Calculated properties

PET-OMAD-S (machine-learned potential) run on GaAlAsSb in R3m, +2.4% biaxial strain in the (0001) plane, other dimensions held finished: ΔE vs. the undeformed cell = 11.71 meV/atom, average in-plane stress (σ_xx + σ_yy)/2 (tensile > 0) = 2.845 GPa
PET-OMat-S (machine-learned potential) run on Si2As2O in Cmc21, -0.75% biaxial strain in the (100) plane finished: ΔE vs. the undeformed cell = 0.300 meV/atom, average in-plane stress (σ_xx + σ_yy)/2 (tensile > 0) = -0.290 GPa
PBEsol run on TaNbAs2P2 in Cm, +2% uniaxial strain along [001] finished: ΔE vs. the undeformed cell = 4.650 meV/atom, applied uniaxial stress (σ > 0 for tension) = 4.525 GPa
SevenNet-l3i5 (machine-learned potential) run on PbCd2S3 in Cc, -3.6% uniaxial strain along [010] finished: ΔE vs. the undeformed cell = 1.136 meV/atom, applied uniaxial stress (σ > 0 for tension) = -0.306 GPa
PET-OMat-S (machine-learned potential) run on Ti3Ta3C4Si2 in P3m1, +1.6% biaxial strain in the (0001) plane, other dimensions held finished: ΔE vs. the undeformed cell = 8.929 meV/atom, average in-plane stress (σ_xx + σ_yy)/2 (tensile > 0) = 6.870 GPa
PBE+D3(BJ) run on WMoS2Se2 in P3m1, +2% biaxial strain in the (0001) plane finished: ΔE vs. the undeformed cell = 11.46 meV/atom, average in-plane stress (σ_xx + σ_yy)/2 (tensile > 0) = 4.790 GPa
PET-OMat-S (machine-learned potential) run on Hf2WTiO8 in Pm, -1.6% biaxial strain in the (001) plane finished: ΔE vs. the undeformed cell = 5.714 meV/atom, average in-plane stress (σ_xx + σ_yy)/2 (tensile > 0) = -4.686 GPa
PET-OMAD-S (machine-learned potential) run on β-pyrochlore CsOs2O6, +1.5% biaxial strain in the (001) plane finished: ΔE vs. the undeformed cell = 5.063 meV/atom, average in-plane stress (σ_xx + σ_yy)/2 (tensile > 0) = 3.659 GPa
PET-OMat-S (machine-learned potential) run on BaCeO2F2 in R3m, +1% biaxial strain in the (10-10) plane finished: ΔE vs. the undeformed cell = 0.970 meV/atom, average in-plane stress (σ_xx + σ_yy)/2 (tensile > 0) = 0.919 GPa
PET-OMat-S+D3(BJ) (machine-learned potential) run on Si3As3N in P63/m, -1.5% biaxial strain in the (0001) plane finished: ΔE vs. the undeformed cell = 2.055 meV/atom, average in-plane stress (σ_xx + σ_yy)/2 (tensile > 0) = -1.041 GPa
PET-OMat-S (machine-learned potential) run on YBaCuFeO5 in P4mm, -1.5% biaxial strain in the (001) plane, other dimensions held finished: ΔE vs. the undeformed cell = 7.359 meV/atom, average in-plane stress (σ_xx + σ_yy)/2 (tensile > 0) = -6.042 GPa
PET-OMAD-S (machine-learned potential) run on BaSr2Ge3O9 in P4/mmm, +4.5% biaxial strain in the (110) plane finished: ΔE vs. the undeformed cell = 50.28 meV/atom, average in-plane stress (σ_xx + σ_yy)/2 (tensile > 0) = 14.30 GPa
PBEsol run on NaBiTiSnO6 in R3, -2% uniaxial strain along [11-20] finished: ΔE vs. the undeformed cell = 2.848 meV/atom, applied uniaxial stress (σ > 0 for tension) = -3.502 GPa
GFN1-xTB (tight binding) run on Al5B2P7 in Imm2, +1.5% biaxial strain in the (001) plane finished: ΔE vs. the undeformed cell = 3.266 meV/atom, average in-plane stress (σ_xx + σ_yy)/2 (tensile > 0) = 1.834 GPa
MACE-MPA-0 (machine-learned potential) run on LaLuO3 in P21/m, +1% biaxial strain in the (001) plane finished: ΔE vs. the undeformed cell = 1.002 meV/atom, average in-plane stress (σ_xx + σ_yy)/2 (tensile > 0) = 1.051 GPa
Buckingham (force field) run on anatase TiO2 in I41/amd, +3% shear strain between [110] and [001] finished: ΔE vs. the undeformed cell = 0.809 meV/atom, shearing stress = 0.769 GPa
PET-OMat-S (machine-learned potential) run on MnP-type FeAs in Pnma, +3% biaxial strain in the (001) plane, other dimensions held finished: ΔE vs. the undeformed cell = 21.54 meV/atom, average in-plane stress (σ_xx + σ_yy)/2 (tensile > 0) = 7.440 GPa
PET-OMat-S+D3(BJ) (machine-learned potential) run on ordered Ga0.5Al1.5O3 in R3, +2.25% shear strain between [1-100] and [11-20] finished: ΔE vs. the undeformed cell = 2.080 meV/atom, shearing stress = 3.275 GPa
PBEsol run on L10 CuNi in P4/mmm, +2% uniaxial strain along [100] finished: ΔE vs. the undeformed cell = 2.481 meV/atom, applied uniaxial stress (σ > 0 for tension) = 3.244 GPa
MEAM (force field) run on NiPt in R-3m, +4.5% shear strain between [0001] and [11-20] finished: ΔE vs. the undeformed cell = 6.097 meV/atom, shearing stress = 3.293 GPa
MACE-MPA-0 (machine-learned potential) run on TaSe2, 2D form, +1.5% uniaxial strain along a shortest lattice vector finished: ΔE vs. the undeformed cell = 1.633 meV/atom, uniaxial membrane stress (negative in compression) = 0.994 N/m
rVV10 run on HfO2 in P42/nmc, +0.5% biaxial strain in the (001) plane finished: ΔE vs. the undeformed cell = 0.885 meV/atom, average in-plane stress (σ_xx + σ_yy)/2 (tensile > 0) = 2.730 GPa
PBEsol run on ordered W0.75Mo0.25O3 in I4mm, -2.4% uniaxial strain along [110] finished: ΔE vs. the undeformed cell = 5.605 meV/atom, applied uniaxial stress (σ > 0 for tension) = -5.211 GPa
PET-OMat-S (machine-learned potential) run on TiNb2N3 in I4/mmm, -1% uniaxial strain along [110] finished: ΔE vs. the undeformed cell = 1.808 meV/atom, applied uniaxial stress (σ > 0 for tension) = -5.662 GPa